Calculations on GeSiCSn (space group R3m) with hybrid DFT (HSE06) yield a DOS within ~0.2 eV of E$_{F}$ of 0.012 states/eV per atom.

Calculations on CaGa$_{2}$Sb$_{2}$O$_{7}$ (space group R32) with HISS yield a calculated min. direct gap of 5.064 eV.

With DFT (r2SCAN), we obtain for ScInZnSe3 (space group Cmcm) a calculated min. direct gap of 1.481 eV.

With PET-OMAD-S+D3(BJ) (machine-learned potential), we obtain for Cs$_{2}$SnClBr$_{5}$ (space group I4mm) a polycrystalline shear modulus in the Voigt-Reuss-Hill approximation of 10.03 GPa, a VRH-averaged elastic modulus E of 25.13 GPa, a single-crystal elastic constant C11 of 33.18 GPa, a single-crystal elastic constant C12 of 6.15 GPa, a single-crystal elastic constant C13 of 12.08 GPa and a single-crystal elastic constant C33 of 25.68 GPa.

With DFT (PBEsol), we obtain for Mg$_{3}$Zn$_{3}$S$_{2}$Se$_{4}$ (space group Cm) (fixed Cd$_{3}$Zn$_{3}$S$_{2}$Se$_{4}$ cell) a lowest optical-branch frequency at the BZ center (negative for an imaginary mode) of 53.04 cm⁻¹, an average high-frequency dielectric constant of 5.657 and a zero-frequency electronic refractive index (directional average) of 2.378.

With hybrid DFT (HSE06), we obtain for beryllium zinc cadmium telluride (BeZnCd$_{4}$Te$_{6}$) (space group Cm) a m$_{e}$* of 0.12 m₀.

With DFT (r2SCAN), we obtain for hafnium niobium nitride (HfNb$_{2}$N) (space group P4/nmm) ((001)-plane biaxial strain: +3%) a lowest optical-branch frequency at the BZ center (negative for an imaginary mode) of 76.23 cm⁻¹.

With MACE-MPA-0 (machine-learned potential), we obtain for Ca$_{2}$PF (space group Pmmn) ((001)-plane biaxial strain: +3%) a strain energy E$_{s}$ of 10.94 meV/atom and a mean in-plane normal stress in the tension-positive convention of 2.640 GPa.

Calculations on the Ta-Mo compound TaMo$_{7}$ (space group Im$\bar{3}$m) with DFT (LDA) yield a DOS within ~0.2 eV of E$_{F}$ of 0.602 states/eV per atom.

Calculations on tin tantalum niobium sulfide (SnTaNbS$_{6}$) (space group Cm) with DFT (r2SCAN) yield an E$_{f}$ of -0.84 eV per atom.

With DFT (r2SCAN), we obtain for In$_{3}$GaAsSb$_{3}$ (space group Pm) a volume of 31.9 Å3/atom.

With DFT (r2SCAN), we obtain for the Co-Ga compound Co$_{3}$Ga (space group Fm$\bar{3}$m) (remark: doubtful) a calculated E$_{gap}$ of 0.00 eV.